Calculated properties

| formula | symmetry | case | method | remark | valence band maximum below the vacuum level [eV] |
|---|---|---|---|---|---|
| monoclinic YMoN₃ | C2/c | (001) surface, thickness t = 11.5 Å | GGA-PBEsol | - | 5.72 |
| rhombohedral InAlSe₂ | R3m | (11-20) surface, thickness t = 3.7 Å | r2SCAN-L | - | 5.67 |
| BaHfAs2 | R-3m | (11-20) surface, 4.0 Å film | HISS+SOC | - | 4.39 |
| orthorhombic LaFe₂AlO₆ | Imm2 | (100) surface, thickness t = 8.4 Å | HSE03 | - | 6.58 |
| monoclinic Ga₂SeS | P2/m | two-dimensional crystal, 2 ML | r2SCAN+D4 | - | 5.86 |
| cubic ZrRhAs | F-43m | (110) surface, thickness t = 4.3 Å | WC | - | 3.79 |
| SrBe2N2 | I4/mcm | (101) surface, 8.9 Å film | SG4 | - | 3.65 |
| Pb5Se2Te3 | R-3m | (11-20) surface, 8.9 Å film | GGA-PBEsol | - | 4.74 |
| rhombohedral SrCrF₆ | R-3m | (11-20) surface, thickness t = 3.6 Å | MS0 | - | 8.14 |
| Cd3Zn2S5 | C2 | (100) surface, 4.5 Å film | r²SCAN | - | 6.39 |
| monoclinic CsNaZnS₂ | C2/c | (001) surface, thickness t = 8.2 Å | r²SCAN | - | 4.50 |
| monoclinic gallium diiodide | C2 | (100) surface, thickness t = 20.6 Å | r²SCAN | - | 6.66 |
| triclinic Mn₂CuAs₂O₈ | P-1 | (001) surface, thickness t = 18.5 Å | HSE | - | 6.92 |
| AgHg2AlS4 | I-42m | (100) surface, 14.4 Å film | LDA | - | 6.27 |
| CrSbSe | P213 | (001) surface, 6.3 Å film | HSE | - | 5.28 |
| orthorhombic MgZn₂S₂Te | Imm2 | (100) surface, thickness t = 4.0 Å | HSE | - | 5.87 |
| monoclinic SrAsH | P2₁/m | (110) surface, thickness t = 12.6 Å | GGA-PBEsol | - | 3.60 |
| orthorhombic La₂OSe₂ | Cmc2₁ | (110) surface, thickness t = 12.0 Å | r²SCAN | - | 5.14 |
| trigonal PbClI | P3m1 | two-dimensional crystal, 2 ML | r2SCAN+rVV10 | doubtful | 6.83 |
| monoclinic Al₅NAs₄ | Cm | (010) surface, thickness t = 5.8 Å | vdW-DF3-opt2 | - | 5.45 |
| hexagonal BaCeN₂ | P6₃/mmc | (11-20) surface, thickness t = 7.3 Å | GGA-PBEsol | - | 2.00 |
| cubic cadmium polonide | F-43m | (110) surface, thickness t = 7.1 Å | GGA-PBEsol | - | 4.86 |
| monoclinic PbCd₂Se₃ | C2/c | (010) surface, thickness t = 12.3 Å | GGA-PBEsol | - | 4.75 |
| delafossite ScAgO₂ | - | (11-20) surface, thickness t = 8.0 Å | optB88-vdW | - | 5.03 |